DFT results

SevenNet-0 (machine-learned potential) run on La3Rh2In3 [P-62m] finished: elastic constant C44 = 17.26 GPa, Poisson's ratio (Hill average) = 0.387, longitudinal speed of sound in a polycrystal = 3.349 km/s, transverse speed of sound in a polycrystal = 1.437 km/s, elastic Debye temperature = 163.0 K
PET-MAD-S 1.6 (machine-learned potential) run on Li3AgLu4Te8 [P-3m1] finished: elastic constant C44 = 18.32 GPa, highest zone-centre vibration of the computed cell = 263.4 cm⁻¹, energy of mixing from LiLuTe2 and AgLuTe2 in the P-3m1 structure = -1.157 meV/atom, Poisson's ratio (Hill average) = 0.253, longitudinal speed of sound in a polycrystal = 3.203 km/s, transverse speed of sound in a polycrystal = 1.842 km/s
PET-OMat-S (machine-learned potential) run on RbLiTeCl6 [#149] finished: elastic constant C44 = 5.39 GPa, Poisson's ratio (Hill average) = 0.309, longitudinal speed of sound in a polycrystal = 2.772 km/s, transverse speed of sound in a polycrystal = 1.457 km/s, elastic Debye temperature = 152.2 K
MACE-MPA-0 (machine-learned potential) run on CaRh2GaGe [#107] finished: elastic constant C44 = 36.93 GPa, Poisson's ratio (Hill average) = 0.287, longitudinal speed of sound in a polycrystal = 4.347 km/s, transverse speed of sound in a polycrystal = 2.374 km/s, elastic Debye temperature = 297.6 K
MACE-MPA-0 (machine-learned potential) run on lithium metathioborate (LiBS2) [#122] finished: elastic constant C44 = 54.14 GPa, highest zone-centre vibration of the computed cell = 654.3 cm⁻¹, Poisson's ratio (Hill average) = 0.289, longitudinal speed of sound in a polycrystal = 7.593 km/s, transverse speed of sound in a polycrystal = 4.134 km/s, elastic Debye temperature = 558.5 K
PET-OMAD-S (machine-learned potential) run on Hg2Zn3Se2Te3 [#160] finished: elastic constant C44 = 16.07 GPa, Poisson's ratio (Hill average) = 0.331, longitudinal speed of sound in a polycrystal = 3.321 km/s, transverse speed of sound in a polycrystal = 1.670 km/s, elastic Debye temperature = 183.1 K
PET-OMAD-S (machine-learned potential) run on Nb4GeC2Sb [P-6m2] finished: elastic constant C44 = 116.1 GPa, Poisson's ratio (Hill average) = 0.292, longitudinal speed of sound in a polycrystal = 5.913 km/s, transverse speed of sound in a polycrystal = 3.206 km/s, elastic Debye temperature = 433.6 K
PET-OMAD-S (machine-learned potential) run on LaY2In6 [P6/mmm] finished: elastic constant C44 = 43.00 GPa, Poisson's ratio (Hill average) = 0.306, longitudinal speed of sound in a polycrystal = 3.488 km/s, transverse speed of sound in a polycrystal = 1.843 km/s, elastic Debye temperature = 209.4 K